First-principles data

Formula & System & Theory & Remark & Result \\
\hline
a-HfO$_2$ (6.7 OH/nm²) & diethyl sulfide adsorbed, cell footprint 1.19 nm² & transition-state theory on HSE06-D3(BJ)//r2SCAN+rVV10 & not checked against measurements; one patch of a glass that a learned potential made & Arrhenius activation energy of molecular desorption (250 °C) 1.25 eV; log10 of the rate constant of molecular desorption in s⁻¹ (150 °C) 1.9; log10 of the rate constant of molecular desorption in s⁻¹ (250 °C) 4.8; log10 of the rate constant of molecular desorption in s⁻¹ (350 °C) 6.7; log10 of the rate constant of molecular desorption in s⁻¹ (450 °C) 8.1 \\
bare Cu(111) & RuO4 adsorbed on a full inhibitor layer of butanoic acid (bound by nPrCOOH → C4H7O2* + ½ H2; 6.1 per nm²), 1.48 nm² cell & transition-state theory on r2SCAN+rVV10 & not checked against measurements; it binds more strongly between the inhibitors; the adsorbed precursor is ionized, so this holds only at about one per cell; with estimated vibrations & Arrhenius activation energy of molecular desorption (250 °C) 0.66 eV; log10 of the prefactor of molecular desorption in s⁻¹ (250 °C) 15.4; log10 of the rate constant of molecular desorption in s⁻¹ (150 °C) 7.5; log10 of the rate constant of molecular desorption in s⁻¹ (250 °C) 9.0; log10 of the rate constant of molecular desorption in s⁻¹ (350 °C) 10.1 \\
a-SiO$_2$ (4.1 OH/nm²) & MoO2Cl2 adsorbed on a full inhibitor layer of butyl(dimethylamino)dimethylsilane (bound by SiMe2(nBu)(NMe2) + H* → SiC6H15* + C2H7N; 2.1 per nm²), less one molecule per cell,, cell footprint 1.45 nm² & transition-state theory on ωB97M-V//r2SCAN+rVV10 & not checked against measurements; one patch of a glass that a learned potential made; the slab has a lower form; with estimated vibrations & Arrhenius activation energy of molecular desorption (400 °C) 0.53 eV; log10 of the rate constant of molecular desorption in s⁻¹ (250 °C) 11.3; log10 of the rate constant of molecular desorption in s⁻¹ (400 °C) 12.5; log10 of the rate constant of molecular desorption in s⁻¹ (550 °C) 13.2 \\
Ru (0001), bare & (ethylcyclopentadienyl)(pyrrolyl)ruthenium adsorbed, cell footprint 1.01 nm² & transition-state theory on rev-vdW-DF2//r2SCAN+rVV10 & this method missed its lab check on desorption; crowded by its periodic images; the adsorbed molecule has a nearly broken bond & Arrhenius activation energy of molecular desorption (250 °C) 3.92 eV; log10 of the rate constant of molecular desorption in s⁻¹ (150 °C) -28.1; log10 of the rate constant of molecular desorption in s⁻¹ (250 °C) -19.1; log10 of the rate constant of molecular desorption in s⁻¹ (350 °C) -13.1; log10 of the rate constant of molecular desorption in s⁻¹ (450 °C) -8.7 \\
a-Ta$_2$O$_5$ (4.7 OH/nm²) & tricarbonyl(trimethylenemethane)ruthenium adsorbed on a full inhibitor layer of acetic acid (bound by AcOH + OH* → C2H3O2* + H2O; 3.9 per nm²), less one molecule per cell,, cell footprint 1.27 nm² & transition-state theory on rev-vdW-DF2//r2SCAN+rVV10 & not checked against measurements; one patch of a glass that a learned potential made; the slab has a lower form; with estimated vibrations & Arrhenius activation energy of molecular desorption (250 °C) 0.89 eV; log10 of the rate constant of molecular desorption in s⁻¹ (150 °C) 7.0; log10 of the rate constant of molecular desorption in s⁻¹ (250 °C) 9.0; log10 of the rate constant of molecular desorption in s⁻¹ (350 °C) 10.4 \\
bare W(110) & MoO2Cl2 adsorbed on a full inhibitor layer of butanethiol (bound by BuSH → C4H9* + S* + ½ H2; 2.7 per nm²), less one molecule per cell,, 1.48 nm² cell & transition-state theory on optB88-vdW//r2SCAN+rVV10 & not checked against measurements; with estimated vibrations & Arrhenius activation energy of molecular desorption (400 °C) 3.52 eV; log10 of the rate constant of molecular desorption in s⁻¹ (250 °C) -15.9; log10 of the rate constant of molecular desorption in s⁻¹ (400 °C) -8.3; log10 of the rate constant of molecular desorption in s⁻¹ (550 °C) -3.6 \\
Co (0001), bare & bis(cyclopentadienyl)cobalt adsorbed on a full inhibitor layer of (dimethylamino)trimethylsilane (bound by SiMe3(NMe2) → SiC5H14N* + ½ H2; 2.0 per nm²), cell footprint 1.47 nm² & transition-state theory on rev-vdW-DF2//r2SCAN+rVV10 & not checked against measurements; its electronic state is in doubt; with estimated vibrations & Arrhenius activation energy of molecular desorption (250 °C) 0.53 eV; log10 of the rate constant of molecular desorption in s⁻¹ (150 °C) 10.1; log10 of the rate constant of molecular desorption in s⁻¹ (250 °C) 11.4; log10 of the rate constant of molecular desorption in s⁻¹ (350 °C) 12.2 \\
a-Si$_3$N$_4$ with an areal density of 4.3 per nm² for NH$_2$ and 4.3 per nm² for NH & dicarbonyl(cyclopentadienyl)(ethyl)ruthenium adsorbed on a full inhibitor layer of acetylacetone (enol) (bound by Hacac + NH2* → C5H7O2* + NH3; 3.4 per nm²), less one molecule per cell,, cell footprint 1.16 nm² & transition-state theory on rev-vdW-DF2//r2SCAN+rVV10 & not checked against measurements; one patch of a glass that a learned potential made; the slab has a lower form; with estimated vibrations & Arrhenius activation energy of molecular desorption (250 °C) 0.67 eV; log10 of the rate constant of molecular desorption in s⁻¹ (150 °C) 10.0; log10 of the rate constant of molecular desorption in s⁻¹ (250 °C) 11.5; log10 of the rate constant of molecular desorption in s⁻¹ (350 °C) 12.5 \\
a-TiO$_2$ (4.1 OH/nm²) & tetrakis(dimethylamido)hafnium adsorbed on a full inhibitor layer of bis(dimethylamino)dimethylsilane (bound by SiMe2(NMe2)2 + H* → SiC4H12N* + C2H7N; 2.0 per nm²), cell footprint 1.46 nm² & transition-state theory on r2SCAN+rVV10 & not checked against measurements; one patch of a glass that a learned potential made; with estimated vibrations & Arrhenius activation energy of molecular desorption (250 °C) 0.76 eV; log10 of the prefactor of molecular desorption in s⁻¹ (250 °C) 19.1; log10 of the rate constant of molecular desorption in s⁻¹ (150 °C) 10.0; log10 of the rate constant of molecular desorption in s⁻¹ (250 °C) 11.7; log10 of the rate constant of molecular desorption in s⁻¹ (350 °C) 12.9 \\
Mo (110), bare & MoOCl4 adsorbed on a full inhibitor layer of acetylacetone (enol) (bound by Hacac → C5H7O2* + ½ H2; 3.3 per nm²), cell footprint 1.54 nm² & transition-state theory on optB88-vdW//r2SCAN+rVV10 & not checked against measurements; each molecule is taken to wait as the bound ion; the adsorbed precursor is ionized, so this holds only at about one per cell; with estimated vibrations & Arrhenius activation energy of molecular desorption (400 °C) 1.79 eV; log10 of the rate constant of molecular desorption in s⁻¹ (250 °C) -0.7; log10 of the rate constant of molecular desorption in s⁻¹ (400 °C) 3.2; log10 of the rate constant of molecular desorption in s⁻¹ (550 °C) 5.6 \\
bare TiN(100) & bis(ethylcyclopentadienyl)ruthenium adsorbed on a full inhibitor layer of 1,3-dimethylimidazol-2-ylidene (bound by IMe → C5H7N2* + ½ H2; 3.4 per nm²), less one molecule per cell,, 1.78 nm² cell & transition-state theory on rev-vdW-DF2//r2SCAN+rVV10 & not checked against measurements; with estimated vibrations & Arrhenius activation energy of molecular desorption (250 °C) 0.69 eV; log10 of the rate constant of molecular desorption in s⁻¹ (150 °C) 10.0; log10 of the rate constant of molecular desorption in s⁻¹ (250 °C) 11.6; log10 of the rate constant of molecular desorption in s⁻¹ (350 °C) 12.7 \\